Calculated properties

## adsorbate-free Ir (111) facet, surface Ir atom (bonded to 9 Ir, and to C of the adsorbate; 0.1 Å above the adsorbate-free surface's top heavy atom; one of 3 alike) beside intact adsorbed Pt(MeCp)Me3, coverage 0.98 per nm²
r2SCAN ΔSCF on r2SCAN+rVV10 geometries results
remark: its lab check passed, but had no case like this
core-level Ir 4f7/2 binding energy (from the Fermi level, calibrated to one measured line): 60.49 eV
core-level Ir 4f7/2 binding-energy shift (relative to the substrate's own line): -0.32 eV
initial-state part of the Ir 4f7/2 shift (relative to the substrate's own line): -0.43 eV
final-state (screening) part of the Ir 4f7/2 shift (relative to the substrate's own line): 0.11 eV